Computed values

GGA-PBEsol predicts that the Ru-Pt compound Ru2Pt3 (R-3m, No. 166) (+0.8% (0001) biaxial strain) has a DOS near EF (about ±0.2 eV) of 1.075 states/eV per atom, an E(ε) − E(0) of 3.601 meV atom⁻¹ and an average of the two in-plane principal stresses (tension taken as positive) of 4.801 GPa.